rev-vdW-DF2 predicts that the reaction dmpd* → CH3C(CH2)CC(CH2)CH3* + H* on Ru(10-11) (dmpd: 2,4-dimethylpentadienyl) (remark: this method missed its lab check) has a barrier height from the adsorbed reactant to the transition state of 0.29 eV. r²SCAN predicts that an O atom (neighbours Ga at 1.86 Å (which has 4 O), Zn at 1.99 Å (4 O), In at 2.34 Å (6 O), In at 2.44 Å (5 O); 2.9 Å from the defect) at an O vacancy holding one H (charge -1; as H on metal; the missing O was bonded to 2 In and 1 Zn; nearest metals Zn at 1.8 Å, In at 2.3 Å, In at 2.3 Å, Ga at 3.2 Å and Ga at 3.7 Å) in amorphous InGaZnO4 of low density (4.75 g/cm³) (remark: such values missed their lab check; a learned potential made the glass; metals trap two of the electrons, and in HSE06 such forms are almost never as stable as charge +1) has a ¹⁷O quadrupolar coupling constant C_Q of -3.64 MHz and an EFG tensor asymmetry of 0.50. B3LYP-D4/C-PCM gives the aqueous cleavage of the Sn-O bond of Sn(OH)2F-OSn(OH)3 (a cluster model of SnO2) by acid hydrolysis with H3O⁺ (3 further explicit waters, etchant at 1 mol/L, hydrolysis) (remark: this method missed its lab check; the metal has fewer neighbors than in many solids, so may react far more easily than its film; the metal may hold too few waters; ωB97M-V's barriers on metals are below measured ones; forms with a further bridge, which can be much lower, were left out) a free-energy increase ΔG at 25 °C between the two states identified by ωB97M-V as setting the barrier of 42.9 kJ mol⁻¹. r²SCAN predicts that an O atom (bonded to 4 In; 2.88 Å from the defect) at an O vacancy (charge 0; the missing O was bonded to 3 In; nearest metals In at 1.8 Å, In at 2.2 Å, In at 2.3 Å, In at 2.8 Å and Ga at 3.8 Å) in a-In-Ga-O (cation ratio In:Ga = 3:1) (remark: not checked against measurements; a learned potential made the glass; with the core hole its sign may differ) has a ΔEB(O 1s, initial state) with respect to the pristine-film O average of 0.37 eV and an initial-state oxygen 1s core-electron binding energy minus that of the same atom without the defect of 0.00 eV. LAK + Boltzmann transport with a constant mean free path gives Cs3Cu8Se6 (#12) (structure optimized with r2SCAN, axes chosen so that a > c > b) (remark: the same calculation in r2SCAN missed its lab check; the mean Hall coefficient's sign depends on the scattering that is assumed; so anisotropic that a polycrystal's value can lie far from the mean; numerically unsure, as it hardly conducts in one direction) an ordinary Hall effect (OHE) coefficient averaged over orientations at 295 K (weak field, negative for electrons) of 0.764 ×10⁻¹⁰ m³/C. r2SCAN-D4/SMD//B3LYP-D4 predicts that HF2⁻ attack on a Si(OH)3-OSiH3 cluster representing SiO2 with Si–O bond rupture in aqueous medium (2 added explicit waters, c(etchant) = 1 mol/L, along the associative path) (remark: this method missed its lab check) has a relative free energy of the product complex (PC) at 25 °C, with the sum of the isolated reactants set to zero of -4.6 kJ mol⁻¹. ωB97M-V/SMD//B3LYP-D4 predicts that the aqueous cleavage of the Si-N bond of Si(OH)3-NHSiH3 (a cluster model of silicon nitride) by water (helped by H2PO4⁻) (3 further explicit waters, etchant at 1 mol/L, associative path) (remark: this method missed its lab check; in ωB97M-V/SMD it lies below a neighboring minimum, so is no barrier from that side) has a ΔG‡(TS2, H transfer) measured from the separated reactants at 25 °C of 31.7 kJ mol⁻¹. rev-vdW-DF2 predicts that the reaction Ir(C2H4)(CO)3* → Ir(CO)3* + C2H4* on Al/Ir-terminated IrAl(110) (remark: this method missed its lab check; the barrier may be too low, as DFT didn't follow the whole path; the barrier may be far too high, as the path may not begin at the reactant's lowest pose) has a barrier height from the adsorbed reactant to the transition state of 0.76 eV. rev-vdW-DF2 predicts that the band of the Ge-N stretch of NH2 bonded to Ge (mixed with the wag of NH2 bonded to Ge; the lower in wavenumber of 2 such; one mode per cell) at the reacting site after the step NH3(g) → NH2* + H* (at the two atoms of one dimer (bare Ge and bare Ge)) on Si(001)-(2×1) surface terminated with hydrogen except at the reaction site (supercell cross-section 2.4 nm²) (remark: not checked against measurements; the product may have lower forms) has an absolute IR intensity A per cell (E-field perpendicular to the surface) of 41 km/mol. RPBE//rev-vdW-DF2 predicts that the reaction Ti(N(CH3)2)2(Cp)* → Ti(N(CH3)2)(Cp)* + N(CH3)2* on Al-terminated Al3Ti(110) (remark: this method puts whole depositions too far uphill) has a reaction energy for separately adsorbed reactants and products of -0.65 eV. a mean-field microkinetic model on r2SCAN+rVV10//rev-vdW-DF2 (worse than guessing on published processes) predicts that Ir thermal ALD on Ir(111) with IrCl(CO)3 as the precursor and Zn(C2H5)2 as the co-reactant (doses: 10 Pa for 2 s then 100 Pa for 10 s, with 5 s purges) (remark: this model missed its lab check; the model has no sink for the precursor's carbon, so any that stays limits growth; unlimited, CVD-like growth from an endless supply of gas, off the film's composition, with solid C favoured; the co-reactant alone keeps depositing its own metal; the outcome rests on a by-product's vapour pressure, which is very unsure) has a net Ir GPC at 400 °C of 230 atoms/nm². RPBE predicts that Mo on the Al sublattice at the Σ5 (210)[001] symmetric tilt GB of Cu3Au-type Al3Sc (solute concentration at the boundary of 1 atom/1.12 nm²) (remark: not checked against measurements) has a Rice-Wang strengthening energy per solute atom (positive = strengthening, negative = embrittling), solute in its most stable site on either fracture surface of 0.56 eV.